First-principles data

r2SCAN gives Sr5NbV3O15 (#156) (remark: doubtful: the cell and its end members may not have kept one structure) a mixing enthalpy with respect to P-3m1 Sr5Nb4O15 and P-3m1 Sr5V4O15 of -9.831 meV/atom.

PBEsol predicts that Sr5Nb2V2O15 (P3m1) (remark: doubtful: the cell and its end members may not have kept one structure) has a mixing enthalpy with respect to P-3m1 Sr5Nb4O15 and P-3m1 Sr5V4O15 of 7.296 meV/atom.